compound; symmetry; case; functional; average volume per atom [Å³ per atom]
vanadium aluminium carbide MAX phase; P63/mmc, hexagonal; -2% uniaxial strain along [11-20]; hybrid DFT (HSE06); 11.5
orthorhombic AuCuInPd; Pmmm, orthorhombic; -; BLYP; 17.9
tetragonal Se3Sr2; I41md, tetragonal; at 3 GPa; DFT-PBEsol; 25.3
CuHg2AlSe2S2; Fmm2; -; TM; 23.3